DFT results

hybrid DFT (HSE06) gives Nb replacing Al in amorphous Al2O3 between molybdenum (110) electrodes (interface 1, 2.4 Å from the electrode's outer plane, site bound to 4 O, 8.9×10¹³ /cm²) (remark: one site in one model; includes another atom's leaving its site; includes a wider rearrangement of the stack; a hybrid's energy for a metal is a doubtful reference; not checked against measurements) a formation energy at the electrode's Fermi level (against bcc Nb and fcc Al) of 0.84 eV.
DFT-PBEsol predicts that H on O's site in a stack of monoclinic ZrO2(010) between TiN(001) electrodes (1.8 Å from the electrode's outer plane at interface 1, at a site bonded to 1 Ti + 2 Zr, 9.2×10¹³ per cm²) (remark: one site in one model; not checked against measurements) has a formation energy with the electron reservoir at the electrode Fermi level and H2 and O2 molecules as the atomic reservoirs of 4.71 eV.
hybrid DFT (HSE06) predicts that Al-for-Hf substitution in the TiN(001)/a-HfO2/TiN(001) stack (excess O: 5.2 nm⁻²) (amorphous HfO2 region, 5.6 Å away from the last atomic plane of the electrode at interface 1, bonded to 7×O, 8.6×10¹³ cm⁻²) (remark: one site in one model; includes a wider rearrangement of the stack; a hybrid's energy for a metal is a doubtful reference; not checked against measurements) has a formation energy at the Fermi level of the electrode, with fcc Al and hcp Hf as reservoirs of 2.56 eV.
LAK predicts that the O vacancy in TaN(001)/m-HfO2(001)/TaN(001) (site in the monoclinic-phase HfO2 film with 3 Hf bonds, 7.6 Å from the electrode's outermost plane at interface 1, 7.5×10¹³ cm⁻²) (remark: one site in one model; not checked against measurements) has a ΔEf at the gate-electrode Fermi level, O2 molecules as reference of 6.71 eV, a scavenging energy for moving this site's O to an interstitial site inside the electrode (negative = favourable) of 4.58 eV, a scavenging energy for moving this site's O into an existing N vacancy in the electrode (negative = favourable) of 4.53 eV and an energy to move O from this site to the nearer interface (negative if favorable) of 0.48 eV.